Computed values

Nitrogen incorporated on the selenium sublattice in ordered CuGa0.5Al0.5Se2 (I-42m, tetragonal) (Δμ at the growth limit of lowest defect ΔH_f) was studied in r2SCAN with HSE06 band edges (remark: further charges may be stable), where its formation energy with Fermi level in mid gap equals 2.22 eV. Within r2SCAN with HSE06 band edges, antisite nitrogen on the gallium sublattice in ordered Sc0.25Ga0.75N (Cm, monoclinic) (lattice site 2a (0.5 0 0.49), growth environment most favourable for its incorporation) (remark: further charges may be stable) is found to have a formation energy with Fermi level in mid gap of 7.07 eV. Within r2SCAN+rVV10 with HSE06 band edges, an arsenic interstitial in Ba3Al3As5 (R-3c, rhombohedral) (Δμ at the growth limit of lowest defect ΔH_f) is found to have a formation energy with Fermi level in mid gap of 0.88 eV. Within r2SCAN+rVV10 with HSE06 band edges, antisite cadmium on the tellurium sublattice in ordered Mg0.75Cd0.25Te (P-43m, cubic) (Δμ at the growth limit of lowest defect ΔH_f) is found to have a formation energy with Fermi level in mid gap of 2.88 eV.